{"formula": "the aqueous cleavage of the Si-N bond of SiF3-NHSiF3 (a cluster model of silicon nitride) by HF", "case": "3 further explicit waters, etchant at 1 mol/L, associative path", "xc": "PBE0-D3(BJ)/SMD//B3LYP-D4", "remark": "this method missed its lab check", "G(TS4) − G(separated reactants) for Si–N cleavage with H transfer at 25 °C [kJ mol⁻¹]": -9.6, "free energy of the product complex with respect to the isolated reactants at 25 °C [kJ mol⁻¹]": -33.3}